{"formula": "LiBr(100) (Fm3̄m)/ZrCoBi(100) (F4̄3m) junction", "xc": "r2SCAN+rVV10 with HSE06 band edges", "valence band offset ΔE_v (positive if lower in ZrCoBi) [eV]": -3.44, "conduction band offset ΔE_c (positive if lower in ZrCoBi) [eV]": 1.39}
{"formula": "Te(101̄0) (P3₁21)/MnO₂(100) (P4₂/mnm) junction", "xc": "r2SCAN+rVV10 with HSE06 band edges", "valence band offset ΔE_v (positive if lower in MnO₂) [eV]": 1.59, "conduction band offset ΔE_c (positive if lower in MnO₂) [eV]": 0.225}
{"formula": "GaN(0001)A (P6₃mc)/CaMg₂N₂(0001) (P3̄m1) junction, coincidence cell 2", "xc": "r2SCAN+rVV10 with HSE06 band edges", "valence band offset ΔE_v (positive if lower in CaMg₂N₂) [eV]": 0.337, "conduction band offset ΔE_c (positive if lower in CaMg₂N₂) [eV]": 0.230}
{"formula": "Fd-3m Si(111) on P-3m1 Ba5Nb4O15(0001)", "xc": "r2SCAN+rVV10 with HSE06 band edges", "valence band offset ΔE_v (positive if lower in Ba₅Nb₄O₁₅) [eV]": 1.17, "conduction band offset ΔE_c (positive if lower in Ba₅Nb₄O₁₅) [eV]": -1.82}
{"formula": "NaCl(110) (Fm3̄m)/Se(101̄0) (P3₁21) junction", "xc": "r2SCAN+rVV10 with HSE06 band edges", "valence band offset ΔE_v (positive if lower in Se) [eV]": -2.23, "conduction band offset ΔE_c (positive if lower in Se) [eV]": 2.88}
{"formula": "PbSe(100) (Fm3̄m)/ZrO₂(111) (Fm3̄m) junction", "xc": "r2SCAN+rVV10 with HSE06 band edges", "valence band offset ΔE_v (positive if lower in ZrO₂) [eV]": 2.87, "conduction band offset ΔE_c (positive if lower in ZrO₂) [eV]": -1.81}
{"formula": "Cmme Pb2OClF(010) on P4/nmm SnO(001)", "xc": "r2SCAN+rVV10 with HSE06 band edges", "valence band offset ΔE_v (positive if lower in SnO) [eV]": -2.52, "conduction band offset ΔE_c (positive if lower in SnO) [eV]": 0.570}
{"formula": "BN(0001) (P6₃/mmc)/CaMg₂Sb₂(101̄1) (P3̄m1) junction", "xc": "r2SCAN+rVV10 with HSE06 band edges", "valence band offset ΔE_v (positive if lower in CaMg₂Sb₂) [eV]": -3.65, "conduction band offset ΔE_c (positive if lower in CaMg₂Sb₂) [eV]": 0.691}
{"formula": "CdO(100) (Fm3̄m)/Al₂O₃(0001) (R3̄c) junction", "xc": "r2SCAN+rVV10 with HSE06 band edges", "valence band offset ΔE_v (positive if lower in Al₂O₃) [eV]": 1.71, "conduction band offset ΔE_c (positive if lower in Al₂O₃) [eV]": -5.61}
{"formula": "CaSnO₃(100) (Pnma)/GdScO₃(100) (Pnma) junction", "xc": "r2SCAN+rVV10 with HSE06 band edges", "remark": "4f levels left out", "valence band offset ΔE_v (positive if lower in GdScO₃) [eV]": -0.572, "conduction band offset ΔE_c (positive if lower in GdScO₃) [eV]": -2.65}
{"formula": "KMgF₃(110) (Pm3̄m)/SrAu₂O₄(110) (I4₁/a) junction", "xc": "r2SCAN+rVV10 with HSE06 band edges", "valence band offset ΔE_v (positive if lower in SrAu₂O₄) [eV]": -3.70, "conduction band offset ΔE_c (positive if lower in SrAu₂O₄) [eV]": 2.97}
{"formula": "Ag₂SeO₄(011) (Fddd)/CuInSe₂(110) (I4̄2d) junction", "xc": "r2SCAN+rVV10 with HSE06 band edges", "valence band offset ΔE_v (positive if lower in CuInSe₂) [eV]": -1.32, "conduction band offset ΔE_c (positive if lower in CuInSe₂) [eV]": -0.0287}
{"formula": "RbF(100) (Fm3̄m)/Ba₂MgWO₆(100) (Fm3̄m) junction", "xc": "r2SCAN+rVV10 with HSE06 band edges", "valence band offset ΔE_v (positive if lower in Ba₂MgWO₆) [eV]": -2.35, "conduction band offset ΔE_c (positive if lower in Ba₂MgWO₆) [eV]": 1.10}
{"formula": "Fm-3m NaCl(100) on Pmc21 InGaN2(010) [wurtzite (10-10)]", "xc": "r2SCAN+rVV10 with HSE06 band edges", "valence band offset ΔE_v (positive if lower in InGaN₂) [eV]": -2.51, "conduction band offset ΔE_c (positive if lower in InGaN₂) [eV]": 2.58}
{"formula": "SrCO₃(001) (Pnma)/CdTe(110) (F4̄3m) junction", "xc": "r2SCAN+rVV10 with HSE06 band edges", "valence band offset ΔE_v (positive if lower in CdTe) [eV]": -1.22, "conduction band offset ΔE_c (positive if lower in CdTe) [eV]": 3.89}
{"formula": "BaF₂(110) (Fm3̄m)/ScAlN₂(110) (Pmc2₁) [wurtzite (10-10)] junction", "xc": "r2SCAN+rVV10 with HSE06 band edges", "valence band offset ΔE_v (positive if lower in ScAlN₂) [eV]": -4.26, "conduction band offset ΔE_c (positive if lower in ScAlN₂) [eV]": 0.366}